| compound | system | functional | remark | result |
|---|---|---|---|---|
| clean (111) surface of platinum | C atom (in C2H6Si; bonded to 3 H and Si; one of 2 alike) of the adsorbed product of the step SiMe3* → SiMe2* + Me* (earlier: SiMe3(NMe2) dissociates at its bond to NMe2), at a coverage of 0.94/nm² | r2SCAN ΔSCF on r2SCAN+rVV10 geometries | its lab check passed, but had no case like this; the program warned about the relaxation's electronic state; the product may have lower forms | core-level C 1s binding energy (from the Fermi level, calibrated to one measured line) 283.46 eV |
| fluorinated ZnO(10-10) (wurtzite) with F at 11.9 per nm² | C atom (bonded to 2 C and N) of intact adsorbed aniline, at a coverage of 0.75/nm² | HSE06 ΔSCF on r2SCAN+rVV10 geometries | its lab check passed, but had no case like this; the surface is metastable, as it has a lower form; a bond of the surface opens | core-level C 1s binding energy (from the vacuum level of the adsorbate-free surface, calibrated to one measured line) 292.37 eV |
| TiO2(001) (anatase, hydroxylated, terminal OH at 4.7 nm⁻²) | C atom (in C2H6Al; bonded to 3 H and Al; C-Al 1.95 Å) of the adsorbed product of the step O-H* + AlMe3 → O-AlMe2* + CH4, at a coverage of 0.78/nm² | PBEsol ΔSCF on r2SCAN+rVV10 geometries | its lab check passed, but had no case like this; the real surface's full reconstruction is left out; the product may have lower forms | core-level C 1s binding energy (from the vacuum level of the adsorbate-free surface, calibrated to one measured line) 288.10 eV |
| bare TiN(100) surface | C atom (in C6H14N; bonded to 3 H and C; one of 4 alike) of the adsorbed product of the step SiH3(NiPr2) → SiH3* + NiPr2*, at a coverage of 0.86/nm² | RPBE ΔSCF on r2SCAN+rVV10 geometries | its lab check passed, but had no case like this; the product may have lower forms; the hole is probably overscreened in this small cell | core-level C 1s binding energy (from the Fermi level, calibrated to one measured line) 285.30 eV |
| pristine (-111) facet of m-ZrO2 | C atom (bonded to 2 H, N and C, and to Zr of the surface) of intact adsorbed Zr(NEtMe)4, at a coverage of 0.75/nm² | r2SCAN ΔSCF on r2SCAN+rVV10 geometries | its lab check passed, but had no case like this | core-level C 1s binding energy (from the vacuum level of the adsorbate-free surface, calibrated to one measured line) 290.73 eV |
| bare Co(0001) | C atom (bonded to H, 2 C and Co; one of 5 alike) of intact adsorbed CoCp(CO)2, coverage 1.19 per nm² | r2SCAN ΔSCF on r2SCAN+rVV10 geometries | its lab check passed, but had no case like this | core-level C 1s binding energy (from the Fermi level, calibrated to one measured line) 284.41 eV |
| clean C54 TiSi2(001) surface | C atom (bonded to H and 2 C, and to Ti of the surface; one of 4 alike) of intact adsorbed HfCp(NMe2)3, at a coverage of 0.64/nm² | RPBE ΔSCF on r2SCAN+rVV10 geometries | its lab check passed, but had no case like this; the thin slab distorts; the surface is metastable, as it has a lower form; partly dissociated, with a bond stretched by over 18%; at best metastable, as a reacted form is lower | core-level C 1s binding energy (from the Fermi level, calibrated to one measured line) 284.52 eV |
| bare Al(111) | C atom (in CO; bonded to O, and to Al of the surface) of reacted CO2 (split into O (on Al) and CO (on Al)), coverage 0.91 per nm² | PBEsol ΔSCF on r2SCAN+rVV10 geometries | its lab check passed, but had no case like this; other products may be lower | core-level C 1s binding energy (from the Fermi level, calibrated to one measured line) 285.84 eV |
| hydroxyl-terminated α-Al2O3(0001) at a bridging OH coverage of 15.3 nm⁻² | C atom (in a molecule with no bond to the surface; bonded to 2 H, C and S) of intact adsorbed HexSH, at a coverage of 0.73/nm² | PBEsol ΔSCF on r2SCAN+rVV10 geometries | its lab check passed, but had no case like this | core-level C 1s binding energy (from the vacuum level of the adsorbate-free surface, calibrated to one measured line) 290.03 eV |
| clean (110) surface of molybdenum | C atom (bonded to 3 C, and to Mo of the surface) of intact adsorbed Pt(MeCp)Me3, at a coverage of 0.89/nm² | r2SCAN ΔSCF on r2SCAN+rVV10 geometries | its lab check passed, but had no case like this; partly dissociated, with a bond stretched by over 18% | core-level C 1s binding energy (from the Fermi level, calibrated to one measured line) 284.69 eV |
| monoclinic HfO2(001) hydroxylated to 7.6 bridged OH groups/nm² | C atom (bonded to 3 F and C; C-F 1.32 to 1.38 Å, C-C 1.56 Å) of intact adsorbed hexafluoroacetylacetone (enol), at a coverage of 0.95/nm² | HSE06 ΔSCF on r2SCAN+rVV10 geometries | its lab check passed, but had no case like this; at best metastable, as a reacted form is lower | core-level C 1s binding energy (from the vacuum level of the adsorbate-free surface, calibrated to one measured line) 298.09 eV |
| Si0.5Ge0.5(100)-p(2×2) (clean, asymmetric-dimer model) | C atom (in C2H6Ga; bonded to 3 H and Ga; one of 2 alike) of reacted GaMe3 (split into C2H6Ga (on Ge) and CH3 (on Si)), at a coverage of 0.82/nm² | HSE06 ΔSCF on r2SCAN+rVV10 geometries | its lab check passed, but had no case like this; one random arrangement of the alloy; other products may be lower | core-level C 1s binding energy (from the vacuum level of the adsorbate-free surface, calibrated to one measured line) 288.77 eV |